Crystal, Symmetry, Method, Remark, Result
C12H8Br2MnN4, Pnnm, r2SCAN+rVV10, -, energy above hull 280 meV/atom; cohesive energy 5.11 eV/atom; density 1.97 g/cm³
Mg2ZrCo9, R-3m, DFT (r2SCAN), -, mean Bader basin volume (Mg) 5.5 Å³; mean Bader basin volume (Zr) 14.0 Å³; mean Bader basin volume (Co) 14.6 Å³
ZnIn4Sn, P21/c, DFT (r2SCAN), -, field gradient Vzz (Zn) 2.41 ×10²¹ V/m²; field gradient's asymmetry (Zn) 0.78; quadrupole coupling size (Zn) 7.12 MHz; highest NQR line (Zn) 1.95 MHz; field gradient Vzz (Sn) -5.73 ×10²¹ V/m²; field gradient's asymmetry (Sn) 0.64
stannite CuZn2GaSe4, -, DFT (r2SCAN), -, mean Bader basin volume (Cu) 15.4 Å³; mean Bader basin volume (Zn) 14.6 Å³; mean Bader basin volume (Ga) 14.7 Å³; mean Bader basin volume (Se) 29.7 Å³
LiH2PO2, C2/m, r2SCAN+rVV10, -, mean Bader charge (Li) 0.90 e; mean Bader charge (H) -0.58 e; mean Bader charge (P) 3.45 e; mean Bader charge (O) -1.59 e
Ca4PI5, C2/m, r2SCAN+rVV10, -, elastic constant (C46) -1.2 GPa
GaNbF6, P312, r2SCAN shifted to the HSE06 gap, -, onset of direct absorption at 1 per μm 4.44 eV; calculated onset above band gap 0.16 eV; onset of direct absorption at 10 per μm 4.51 eV; direct absorption at 589 nm 0.00 per μm; efficiency of an ideal solar cell 0.5 μm thick by direct absorption 0.0 %
U2Rh2In, P4/mbm, DFT (r2SCAN), "metallic, and in good metals electrons carry most of the heat", bulk over shear modulus 3.12; longitudinal sound speed 3.65 km/s; transverse sound speed 1.73 km/s; mean sound speed 1.94 km/s; Debye temperature 210 K; minimum lattice thermal conductivity 0.52 W/(m K)